Simulation summary

wurtzite InAs, aluminum substitutional on indium (AlIn), 25% Al / HSE06 / a 4.234 Å / c-axis lattice parameter 6.964 Å / average nearest-neighbor distance at the 4-coordinate dopant site 2.529 Å / relative change in volume per atom -5.124 %